Computed values

Q: What does r²SCAN+rVV10 give for TlLuTe2 (#166)?
A: The E_f is -1.15 eV atom⁻¹.